GaIn6P7 (P1, triclinic), Se replacing P (SeP) (site 2 of 4), 1-in-14 replacement; r2SCAN+rVV10 (remark: doubtful); substitution energy: 0.38 eV
ZnTi3O (Cmcm, orthorhombic), neutral O vacancy (VO), 30-atom supercell; PBEsol; electronic DOS in a window of about ±0.4 eV centered on the Fermi energy: 0.841 states/eV per atom
CuZnAs (F-43m), (110) surface, 6.1 Å film; PBEsol; calculated bandgap energy: 0.00 eV
BiAsSe(110) surface (Pnma, orthorhombic), 8.7 Å slab; r²SCAN; ionization potential (IP): 4.88 eV
ZrYP2(10-10) surface (R-3m, rhombohedral), 5.5 Å slab; r²SCAN; electronic DOS in a window of about ±0.2 eV centered on the Fermi energy: 0.754 states/eV per atom
Ag3BrI2 (Imm2, orthorhombic); PBEsol; transverse sound velocity v_t of the polycrystalline aggregate: 0.995 km/s; Debye temperature Θ_D from the average sound velocity: 106.0 K
Al2NiO4 (I4_1/amd, tetragonal), Bi replacing Ni (BiNi), 1-in-4 replacement; r²SCAN; electronic DOS in a window of about ±0.4 eV centered on the Fermi energy: 0.168 states/eV per atom; near-E_F spin polarization: -100 %; total spin moment per cell: 5 Bohr magnetons; highest spin magnetic moment among all atomic sites: 1.504 Bohr magnetons
HfGaAl2 (I4/mmm), Cd substituting for Al, 1 in 18; optPBE-vdW; electronic DOS in a window of about ±0.4 eV centered on the Fermi energy: 0.339 states/eV per atom